Calculated properties

With LDA, we obtain for H2KO3PS (Cm, #8) (+1% (010) biaxial strain) (remark: doubtful) a direction-averaged hole mass m_h (harmonic mean) of 8.612 mₑ.
Calculations on AlLa7Mn2 (P4/mbm, #127) with PBE yield an enthalpy of formation of 0.08 eV/atom.
Calculations on carborundum (SiC) (P3m1, #156) with rVV10 yield a density of electronic states g(E) within roughly 0.2 eV on either side of the Fermi level of 0.234 states/eV per atom.
Calculations on AlBi2FeO6 (Pmm2, #25) with r²SCAN+rVV10 (remark: not the ground state; doubtful) yield a m_e* of 2.73 mₑ.
With PET-OMat-S (machine-learned potential), we obtain for PtIn2 (I4/mcm) a B_0 of 90 GPa.
Calculations on wurtzite Si0.5Ge0.5 (P6_3mc, #186) with PET-OMat-S (machine-learned potential) yield an average volume per atom of 21.9 Å³/atom.
Calculations on InN4Sc2Y (I-4m2, #119) with r²SCAN+D3(BJ) yield a m_e* of 0.34 mₑ.
Calculations on HfTi7Si8 (Pmmm) with PET-OMAD-S (machine-learned potential) yield an average volume per atom of 14.5 Å³/atom.
Calculations on CdPbSe3Sn (I4mm, #107) with PBEsol yield an average volume per atom of 25.9 Å³/atom.
With PET-MAD-S 1.6 (machine-learned potential), we obtain for Ga2In3AlN6 (Pmm2) (at 4 GPa) an average volume per atom of 10.6 Å³/atom.
With HSE03, we obtain for O6PbSrTi2 (P4/mmm, #123) (+1% (001) biaxial strain) a calculated energy band gap of 2.91 eV. Experimentally, Pb0.5Sr0.5TiO3 (alloy) has an optical gap of 3.55 eV (film).
With PBE, we obtain for rhombohedral chromic sulfide (remark: not the ground state) a mass per unit volume of 3.763 g cm⁻³, a nearest-neighbor distance averaged over all atoms of 2.389 Å, an a-axis length of 6.022 Å, a cell parameter along the c axis of 16.87 Å and an average of the 4 shortest interatomic distances from the S site of 2.410 Å. As measured, it has a density of 3.77 g/cm³ (rhombohedral) and a = 5.938, c = 16.675 Å (rhombohedral).
With GLLB-SC, we obtain for SnGeO2 (Cmc21) a m_e* of 0.45 mₑ.
Calculations on MoS8TaW2 (P-6m2, #187) with PBE yield a density of electronic states g(E) within roughly 0.4 eV on either side of the Fermi level of 0.172 states/eV per atom.
With PET-OMAD-S (machine-learned potential), we obtain for Li4Rh2HgSi (R3m) an elastic modulus C44 of 18.52 GPa.
With PBEsol, we obtain for Al4P3As (I-42m) (+1% biaxial strain in the (001) plane) an a-axis length of 5.578 Å, a cell parameter along the c axis of 10.93 Å, a mass per unit volume of 2.695 g cm⁻³, a nearest-neighbor distance averaged over all atoms of 2.387 Å, a minimum first-shell distance around P of 2.375 Å and a maximum distance from P to its first-shell neighbors of 2.385 Å.
With WC, we obtain for FeNi5 (P-3m1, #164) a total magnetic moment per atom of 0.94 μ_B/atom.
With PBEsol, we obtain for HfNb2O8W (Cmm2, #35) (same cell size and shape as HfWTi2O8) a calculated energy band gap of 0.00 eV.
With PBEsol, we obtain for silver sulfobromide (Ag3SBr) (Fmm2, #42) a total-energy difference E − E_R3 of 12.01 meV atom⁻¹.
Calculations on LiO6RbTa2 (Fm-3m, #225) (same cell size and shape as CsLiTa2O6) with PBEsol (remark: doubtful) yield a direction-averaged hole mass m_h (harmonic mean) of 1.568 mₑ.
With BLYP, we obtain for AlGa2InP4 (P-4m2, #115) an enthalpy of formation of -0.50 eV/atom.
With LDA (VWN), we obtain for TaPt3S6Se2 (P2/m) (remark: doubtful) a density of electronic states g(E) within roughly 0.4 eV on either side of the Fermi level of 0.339 states/eV per atom.
With PBE, we obtain for Pb3S2Se (C2/m) an a-axis length of 14.24 Å, a lattice parameter b of 4.291 Å, a cell parameter along the c axis of 12.18 Å, a mass per unit volume of 7.549 g cm⁻³, a nearest-neighbor distance averaged over all atoms of 3.012 Å and a conventional unit-cell parameter β of 115.3 degrees.
With WC, we obtain for CNa6S (Pmmm, #47) an average volume per atom of 26.7 Å³/atom.
With MACE-MPA-0 (machine-learned potential), we obtain for ScAlO3 (Cm) (remark: without LO-TO splitting) a highest Γ-point phonon frequency of 709 cm⁻¹.
Calculations on NiAs-type NiTe (P63/mmc) with vdW-DF-cx (remark: without LO-TO splitting) yield a highest Γ-point phonon frequency of 210 cm⁻¹.
Calculations on Ge3HfO9Sn2 (P4mm, #99) (same cell size and shape as Ge3HfTi2O9) with PBE yield a direction-averaged hole mass m_h (harmonic mean) of 0.990 mₑ.
With PBE, we obtain for CaNi5 (P6/mmm, #191) an elastic modulus C13 of 82.29 GPa, an elastic modulus C33 of 263.6 GPa, an elastic modulus C44 of 67.58 GPa, a largest on-site spin moment of 0.531 μ_B, a Poisson's ratio ν_H in the Hill approximation of 0.278 and a polycrystalline longitudinal sound velocity of 5.652 km/s.
Calculations on TaMoS2Se2 (P3m1) with PBE+D3(BJ) yield a density of states at the Fermi level of 0.493 states/eV per atom.
With PBE, we obtain for ordered Nb0.5Ta0.5Si (Pmm2, #25) ([001] axis strained uniaxially by -1%) an average volume per atom of 16.0 Å³/atom.
Calculations on zinc-blende indium monophosphide ([110] axis strained uniaxially by -1%) with PBEsol yield a lowest optical phonon frequency at Γ (imaginary shown as negative) of 295.8 cm⁻¹.
With r²SCAN, we obtain for a 2D sheet of MoSe3TeW (ΔL/L_0 = +1.5% along the in-plane direction orthogonal to a shortest lattice vector, other dimensions clamped) (remark: doubtful) an IP of 5.52 eV.